Computed values

Task: estimate the r2SCAN result for the 197Au nuclear gamma resonance (NGR) spectrum of Ca2AuSi in #11.
Answer: quadrupole splitting (Au) 5.39 mm/s, field gradient Vzz (Au) 44.8 ×10²¹ V/m² and field gradient's asymmetry (Au) 0.93

Task: estimate the r2SCAN+rVV10 result for Ba2Mg3AgBi4 in #115.
Answer: states at Fermi level with spin-orbit coupling 0.23 per eV per atom

Task: estimate the r2SCAN result for amorphous Al0.8Tm0.2O1.5 on GaAs (remark: a learned potential made the glass; this method failed its lab check).
Answer: insulator density 4.412 g/cm³ and insulator's optical permittivity 2.915

Task: estimate the r2SCAN+SOC result for FeCoAlB2 in #38.
Answer: orbital moments (spins along a, Fe) 0.022 μB, orbital moments (spins along a, Al) -0.003 μB, orbital moments (spins along c, Fe) 0.009 μB and orbital moments (spins along c, Al) -0.001 μB

Q: What does r2SCAN give for Ni5Sb2 in #12?
A: The width of hyperbolic range is 0.00 eV.

Task: estimate the HSE06 result for PuNF in #129.
Answer: calculated band gap 1.68 eV

Q: What does r2SCAN give for ScHfIr4Si2 in #38?
A: The quadrupole coupling size (Hf) is 486 MHz and the highest NQR line (Hf) is 104 MHz.

Task: estimate the r2SCAN+SOC result for HfCoSn in P-62m.
Answer: magnetic anisotropy constant -0.044 MJ/m³ and magnetic anisotropy energy -0.021 meV per magnetic atom